According to PET-MAD-S 1.6+D3(BJ) (machine-learned potential), SrGaSiH [P3m1] (-1.2% biaxial strain in the (10-10) plane) has a lowest optical phonon at the zone centre (negative if imaginary) of 135.4 cm⁻¹.